Computed values

RPBE on r²SCAN+rVV10 geometries predicts that one Ca atom on a free-standing 1H-WS2 sheet with an isolated W vacancy (remark: not checked against measurements; leaving the opening costs more) has a permeation barrier across the sheet, referenced to the lowest-energy site of 1.63 eV.
rev-vdW-DF2 on r²SCAN+rVV10 geometries gives single Ta atom on free-standing ML 1H-MoS2 with a pair of nearest-neighbour vacant S columns (remark: not checked against measurements; leaving the opening costs more; a lower state that displaces an atom of the sheet isn't counted) a permeation barrier across the sheet, referenced to the lowest-energy site of 1.84 eV.
rev-vdW-DF2 on r²SCAN+rVV10 geometries gives one Pd atom on free-standing monolayer 1T-TiS2 with two S vacancies, one in each face and as close as they can be (remark: not checked against measurements; the empty opening is metastable; assumes that the spin changes freely) a permeation barrier across the sheet, referenced to the lowest-energy site of 0.55 eV.
RPBE on r²SCAN+rVV10 geometries gives one Re atom on free-standing graphene with a divacancy whose 4 rim atoms are each terminated by one H (remark: not checked against measurements; the highest hop lies on one face, not in the crossing; assumes that the spin changes freely; leaving the opening costs more; a lower state that displaces an atom of the sheet isn't counted) a permeation barrier across the sheet, referenced to the lowest-energy site of 2.52 eV.
rev-vdW-DF2 on r²SCAN+rVV10 geometries predicts that single Co adatom on a free-standing pristine GaS monolayer (remark: not checked against measurements) has a permeation barrier across the sheet, referenced to the lowest-energy site of 1.82 eV.
rev-vdW-DF2 on r²SCAN+rVV10 geometries gives one tungsten atom on an unsupported 1T-TiS2 monolayer with two sulfur vacancies, one on each side, at the closest possible distance (remark: not checked against measurements; the empty opening is metastable; assumes that the spin changes freely; a lower state that displaces an atom of the sheet isn't counted) a permeation barrier across the sheet, referenced to the lowest-energy site of 1.58 eV.
r²SCAN+rVV10 predicts that one Mn atom on free-standing pristine monolayer 1H-MoTe2 (remark: not checked against measurements) has a permeation barrier across the sheet, referenced to the lowest-energy site of 2.61 eV.
r²SCAN+rVV10 predicts that one tantalum atom on an unsupported 1T-SnS2 monolayer with two sulfur vacancies, one on each side, at the closest possible distance (remark: not checked against measurements; a lower state that displaces an atom of the sheet isn't counted) has a permeation barrier across the sheet, referenced to the lowest-energy site of 1.25 eV.